DFT results

| Formula | Symmetry | Method | Electronic density of states near the Fermi level (within about 0.2 eV) [states/eV per atom] |
|---|---|---|---|
| Ca2IrAgC | P4/mmm | SCAN | 0.336 |